DFT results

crystal; symmetry; case; functional; remark; CBM effective mass [m_0]
Ga2SSe3Tl2; Fmm2, #42; -; r2SCAN; -; 0.34
SSe2TeZn4; Cm, #8; -; r2SCAN; -; 0.15
BaCaScNbO6; R3; on the lattice of BaSrScNbO6; PBEsol; doubtful: this method may have relaxed the cell to another structure than the given one; 0.80
AgBC4N3P; R3m, #160; -; r2SCAN; -; 3.06
lutetium sulfide; R-3m, #166; biaxially strained by +2% in the (0001) plane, cell otherwise fixed; HSE06+D3; -; 0.61
Mo2S2SeTe; -; sheet; PBEsol; -; 0.57
3R beta-CCuNS; -; uniaxial strain ε = -1.6% along [11-20]; GLLB-SC; doubtful; 1.72
Ba2ZnS3 (barium zinc sulfide); Pnma, #62; +1.6% (001) biaxial strain; optB88-vdW; -; 0.59